m-HfO$_2$, N$_\text{O}$-Li$_\text{i}$ complex, charge +1, spin 1/2, on the O site with 3 Hf at a mean 2.08 Å, about C1 symmetry, nucleus: Li with 4 O at 1.81 to 2.27 Å, 1 N at 2.11 Å and 3 Hf at 2.46 to 2.75 Å, part of the defect, 2.11 Å from the atom with the most spin
functional: HSE
remark: this charge is never the stable one
⁷Li A-tensor eigenvalue with the smallest absolute value: -3.22 MHz
A(⁷Li) principal value (middle in magnitude): 3.46 MHz
largest-magnitude principal component of the ⁷Li HFC tensor: -3.82 MHz

GaN, Li$_\text{Ga}$-Zn$_\text{Ga}$ complex, charge -1, spin 1, about Cs symmetry, nucleus: Li with 4 N at 1.94 to 2.28 Å, part of the defect, 2.28 Å from the atom with the most spin
functional: HSE
⁷Li A-tensor eigenvalue with the smallest absolute value: -0.98 MHz
A(⁷Li) principal value (middle in magnitude): 1.72 MHz
largest-magnitude principal component of the ⁷Li HFC tensor: -4.72 MHz